Simulation summary

Task: estimate the DFT-PBEsol result for AlWZr2 [P4/mmm, No. 123].
Answer: elastic constant C13 102.2 GPa, elastic constant C33 178.8 GPa, elastic constant C44 66.94 GPa, Poisson's ratio (Voigt–Reuss–Hill average) 0.308, isotropic aggregate V_P 4.983 km s⁻¹ and isotropic aggregate V_S 2.626 km s⁻¹

Q: What does DFT (LDA) give for Ni6CrY [P4/mmm, No. 123]?
A: The elastic constant C13 is 147.8 GPa, the elastic constant C33 is 277.1 GPa, the elastic constant C44 is 87.91 GPa, the maximum atom-resolved spin moment is 1.295 μ_B, the orbital magnetic moment of the most magnetic element is 0.001 μ_B and the Poisson's ratio (Voigt–Reuss–Hill average) is 0.312.

Task: estimate the DFT-PBEsol result for U2AsN2 [P-3m1].
Answer: elastic constant C13 80.24 GPa, elastic constant C33 244.5 GPa, elastic constant C44 111.9 GPa, maximum atom-resolved spin moment 1.038 μ_B, Poisson's ratio (Voigt–Reuss–Hill average) 0.251 and isotropic aggregate V_P 4.756 km s⁻¹
In the lab, it shows an ordered moment of 1.3 μB (for U, 4.2 K).

Q: What does DFT-PBEsol give for vanadium(III) oxyfluoride [P41212, No. 92]?
A: The elastic constant C13 is 143.7 GPa, the elastic constant C33 is 289.0 GPa, the elastic constant C44 is 69.27 GPa, the maximum atom-resolved spin moment is 1.585 μ_B and the Poisson's ratio (Voigt–Reuss–Hill average) is 0.345.

Q: What does DFT (LDA) give for HgK2Cs2Sb2 [R-3m, No. 166]?
A: The elastic constant C13 is 10.59 GPa, the elastic constant C33 is 45.00 GPa, the elastic constant C44 is 2.16 GPa, the Poisson's ratio (Voigt–Reuss–Hill average) is 0.362, the isotropic aggregate V_P is 2.339 km s⁻¹ and the isotropic aggregate V_S is 1.087 km s⁻¹.

Task: estimate the hybrid DFT (HSE06) result for NiAs-type PtSb [P63/mmc].
Answer: elastic constant C13 117.2 GPa, elastic constant C33 217.7 GPa, elastic constant C44 22.82 GPa, Poisson's ratio (Voigt–Reuss–Hill average) 0.401, isotropic aggregate V_P 3.769 km s⁻¹ and isotropic aggregate V_S 1.531 km s⁻¹

Q: What does DFT-PBEsol give for CdAg2SiS4 [I-42m, No. 121]?
A: The elastic constant C13 is 60.40 GPa, the elastic constant C33 is 85.32 GPa, the elastic constant C44 is 22.97 GPa, the Poisson's ratio (Voigt–Reuss–Hill average) is 0.379, the isotropic aggregate V_P is 4.473 km s⁻¹ and the isotropic aggregate V_S is 1.975 km s⁻¹.

Task: estimate the r²SCAN+D3(BJ) result for TaS2 [R3m] (at 6 GPa).
Answer: elastic constant C13 30.46 GPa, elastic constant C33 127.5 GPa, elastic constant C44 28.08 GPa and Poisson's ratio (Voigt–Reuss–Hill average) 0.269

Q: What does DFT-PBEsol give for ScInPo2 [P-3m1]?
A: The elastic constant C13 is 27.89 GPa, the elastic constant C33 is 64.33 GPa, the elastic constant C44 is 24.43 GPa, the Poisson's ratio (Voigt–Reuss–Hill average) is 0.284, the isotropic aggregate V_P is 2.823 km s⁻¹ and the isotropic aggregate V_S is 1.550 km s⁻¹.

Task: estimate the HSE12 result for ReTa2 [I4/mmm, No. 139].
Answer: elastic constant C13 163.9 GPa, elastic constant C33 446.7 GPa, elastic constant C44 150.5 GPa, Poisson's ratio (Voigt–Reuss–Hill average) 0.259, isotropic aggregate V_P 5.151 km s⁻¹ and isotropic aggregate V_S 2.936 km s⁻¹

Task: estimate the DFT (r2SCAN) result for Al4Ga2P3As3 [P3m1, No. 156].
Answer: elastic constant C13 36.47 GPa, elastic constant C33 178.2 GPa, elastic constant C44 39.43 GPa, Poisson's ratio (Voigt–Reuss–Hill average) 0.253, empirically estimated Vickers hardness 7.320 GPa and isotropic aggregate V_P 6.359 km s⁻¹

Q: What does optPBE-vdW give for CuRh [I41/amd, No. 141]?
A: The elastic constant C13 is 154.6 GPa, the elastic constant C33 is 260.2 GPa, the elastic constant C44 is 95.20 GPa, the Poisson's ratio (Voigt–Reuss–Hill average) is 0.341, the isotropic aggregate V_P is 5.120 km s⁻¹ and the isotropic aggregate V_S is 2.517 km s⁻¹.

Q: What does DFT (r2SCAN) give for ZnCd2Mg3S6 [P3m1, No. 156]?
A: The elastic constant C13 is 44.08 GPa, the elastic constant C33 is 103.4 GPa, the elastic constant C44 is 17.84 GPa, the Poisson's ratio (Voigt–Reuss–Hill average) is 0.352, the isotropic aggregate V_P is 5.178 km s⁻¹ and the isotropic aggregate V_S is 2.475 km s⁻¹.

Q: What does DFT-PBEsol give for ZrPt3 [I4/mmm] (on the lattice of ZrAl3)?
A: The elastic constant C13 is 105.0 GPa, the elastic constant C33 is 209.4 GPa, the elastic constant C44 is 65.39 GPa, the Poisson's ratio (Voigt–Reuss–Hill average) is 0.307, the isotropic aggregate V_P is 4.010 km s⁻¹ and the isotropic aggregate V_S is 2.115 km s⁻¹.

Task: estimate the DFT-PBEsol result for Ga3AgFe2 [P4/mmm, No. 123].
Answer: elastic constant C13 120.5 GPa, elastic constant C33 160.8 GPa, elastic constant C44 50.63 GPa, maximum atom-resolved spin moment 0.431 μ_B, Poisson's ratio (Voigt–Reuss–Hill average) 0.337 and isotropic aggregate V_P 4.901 km s⁻¹

Task: estimate the DFT (r2SCAN) result for AlZnSbSe [R3m, No. 160].
Answer: elastic constant C13 30.88 GPa, elastic constant C33 114.8 GPa, elastic constant C44 27.21 GPa, Poisson's ratio (Voigt–Reuss–Hill average) 0.271, isotropic aggregate V_P 4.563 km s⁻¹ and isotropic aggregate V_S 2.556 km s⁻¹

Q: What does DFT-PBEsol give for AlPdSr2 [R3m, No. 160]?
A: The elastic constant C13 is 13.69 GPa, the elastic constant C33 is 26.05 GPa, the elastic constant C44 is 5.70 GPa, the Poisson's ratio (Voigt–Reuss–Hill average) is 0.379, the isotropic aggregate V_P is 2.914 km s⁻¹ and the isotropic aggregate V_S is 1.288 km s⁻¹.

Task: estimate the DFT-PBEsol result for Sr2OTe [P4/nmm].
Answer: elastic constant C13 16.12 GPa, elastic constant C33 90.97 GPa, elastic constant C44 16.06 GPa and Poisson's ratio (Voigt–Reuss–Hill average) 0.329

Q: What does hybrid DFT (HSE06) give for Ni2RhW [P4/mmm, No. 123]?
A: The elastic constant C13 is 253.3 GPa, the elastic constant C33 is 298.3 GPa, the elastic constant C44 is 130.1 GPa, the Poisson's ratio (Voigt–Reuss–Hill average) is 0.373, the isotropic aggregate V_P is 5.335 km s⁻¹ and the isotropic aggregate V_S is 2.401 km s⁻¹.

Q: What does SG4 give for PbTiMg2 [P4/mmm, No. 123] (at the lattice parameters of Mg2TiHg)?
A: The elastic constant C13 is 50.90 GPa, the elastic constant C33 is 148.5 GPa, the elastic constant C44 is 62.70 GPa, the Poisson's ratio (Voigt–Reuss–Hill average) is 0.246, the isotropic aggregate V_P is 4.917 km s⁻¹ and the isotropic aggregate V_S is 2.855 km s⁻¹.

Q: What does BEEF-vdW give for CdK2Rb2P2 [R-3m, No. 166]?
A: The elastic constant C13 is 6.03 GPa, the elastic constant C33 is 35.94 GPa, the elastic constant C44 is 5.45 GPa, the Poisson's ratio (Voigt–Reuss–Hill average) is 0.283, the isotropic aggregate V_P is 3.117 km s⁻¹ and the isotropic aggregate V_S is 1.714 km s⁻¹.

Task: estimate the DFT (r2SCAN) result for Ag2BeGeO4 [I-4, No. 82].
Answer: elastic constant C13 110.3 GPa, elastic constant C33 140.9 GPa, elastic constant C44 28.45 GPa, Poisson's ratio (Voigt–Reuss–Hill average) 0.387, isotropic aggregate V_P 5.207 km s⁻¹ and isotropic aggregate V_S 2.240 km s⁻¹

Task: estimate the HISS result for Ni2CuAl [P4/mmm].
Answer: elastic constant C13 169.8 GPa, elastic constant C33 216.2 GPa, elastic constant C44 138.8 GPa, Poisson's ratio (Voigt–Reuss–Hill average) 0.315, isotropic aggregate V_P 6.042 km s⁻¹ and isotropic aggregate V_S 3.138 km s⁻¹

Task: estimate the DFT (r2SCAN) result for AlCo4Mn2Si [R-3m, No. 166].
Answer: elastic constant C13 102.6 GPa, elastic constant C33 453.3 GPa, elastic constant C44 111.3 GPa, maximum atom-resolved spin moment 3.006 μ_B, Poisson's ratio (Voigt–Reuss–Hill average) 0.256 and isotropic aggregate V_P 7.200 km s⁻¹

Q: What does DFT (r2SCAN) give for BeMgSi2P4 [I-4, No. 82]?
A: The elastic constant C13 is 66.59 GPa, the elastic constant C33 is 138.0 GPa, the elastic constant C44 is 67.58 GPa, the Poisson's ratio (Voigt–Reuss–Hill average) is 0.255, the isotropic aggregate V_P is 8.183 km s⁻¹ and the isotropic aggregate V_S is 4.694 km s⁻¹.

Task: estimate the HISS result for Ga2AgLiSe4 [I-4, No. 82].
Answer: elastic constant C13 42.00 GPa, elastic constant C33 65.01 GPa, elastic constant C44 29.80 GPa, Poisson's ratio (Voigt–Reuss–Hill average) 0.313, isotropic aggregate V_P 3.957 km s⁻¹ and isotropic aggregate V_S 2.066 km s⁻¹

Q: What does DFT-PBEsol give for AlCu2Pd [P4/mmm, No. 123]?
A: The elastic constant C13 is 135.0 GPa, the elastic constant C33 is 210.7 GPa, the elastic constant C44 is 83.94 GPa and the Poisson's ratio (Voigt–Reuss–Hill average) is 0.343.

Task: estimate the DFT-PBEsol result for SbGaO2Se [P4mm, No. 99].
Answer: elastic constant C13 61.47 GPa, elastic constant C33 141.7 GPa, elastic constant C44 3.26 GPa, median photon energy hν for optical transitions 4.256 eV and Poisson's ratio (Voigt–Reuss–Hill average) 0.397

Q: What does DFT (r2SCAN) give for PtCo3Mn4 [P4/mmm, No. 123]?
A: The elastic constant C13 is 143.8 GPa, the elastic constant C33 is 295.0 GPa, the elastic constant C44 is 124.0 GPa, the maximum atom-resolved spin moment is 3.598 μ_B, the orbital magnetic moment of the most magnetic element is 0.011 μ_B and the Poisson's ratio (Voigt–Reuss–Hill average) is 0.275.

Q: What does DFT-PBEsol give for SmFe2C2 [I4/mmm]?
A: The elastic constant C13 is 93.21 GPa, the elastic constant C33 is 201.5 GPa, the elastic constant C44 is 64.68 GPa, the maximum atom-resolved spin moment is 5.492 μ_B, the Poisson's ratio (Voigt–Reuss–Hill average) is 0.240 and the isotropic aggregate V_P is 5.653 km s⁻¹.

Q: What does DFT (r2SCAN) give for AlGa3BP5 [R3m, No. 160]?
A: The elastic constant C13 is 46.06 GPa, the elastic constant C33 is 220.2 GPa, the elastic constant C44 is 55.71 GPa, the Poisson's ratio (Voigt–Reuss–Hill average) is 0.239, the empirically estimated Vickers hardness is 9.132 GPa and the isotropic aggregate V_P is 7.019 km s⁻¹.

Task: estimate the DFT-PBEsol result for Zn3MgSeTe3 [P3m1, No. 156] (at the lattice parameters of MgCd3SeTe3).
Answer: elastic constant C13 7.98 GPa, elastic constant C33 55.36 GPa, elastic constant C44 15.14 GPa, Poisson's ratio (Voigt–Reuss–Hill average) 0.207, isotropic aggregate V_P 3.130 km s⁻¹ and isotropic aggregate V_S 1.903 km s⁻¹